Al2Zn4Ca (space group I4/mmm, tetragonal) | MACE-MPA-0 (machine-learned potential) | Hill shear modulus 16.70 GPa | VRH Young's modulus 45.40 GPa | c11 76.32 GPa | c12 47.72 GPa | c13 31.70 GPa | c33 109.9 GPa
La2AgAl7 (space group P-4m2), neutral Al interstitial, 30-atom cell, from the pure elements | HSE06 (remark: doubtful: it includes the strain energy of another functional's geometry) | formation energy 2.94 eV
Ni2CoRu4 (space group Fmm2, orthorhombic) | r2SCAN | density of states within about 0.4 eV of the Fermi energy 1.230 states/eV per atom | spin polarisation near the Fermi level -9.50 % | max. atomic spin moment m_s 1.560 μ_B
Sr2Zn4AlGe3 (space group P-4m2), neutral B interstitial, 30-atom cell | r2SCAN | maximum host-atom displacement 0.804 Å
Sc2C (discandium carbide) (space group P-3m1, trigonal), Li_{Sc} center, 1 of 18 replaced | vdW-DF | density of states within about 0.4 eV of the Fermi energy 0.762 states/eV per atom
GaRhSr (space group P4/nmm, tetragonal), (101) surface plane, 15.0 Å thick | PBEsol | work function 3.77 eV
Ni2TiZrGe2 (space group R3m, rhombohedral) | PBEsol | CBM effective mass 0.78 m_0
MoLa2O6 (space group P2_1/c, monoclinic), vanadium substitutional on Mo, 1 of 4 replaced | r²SCAN+rVV10 | energy of substitution 0.71 eV